Calculated properties

At the PBEsol level, BeAlGaO4 (P21/m) (remark: doubtful: it includes the strain energy of another functional's geometry) shows an energy of mixing from BeGa2O4 and BeAl2O4 in the P21/m structure of 6.476 meV/atom.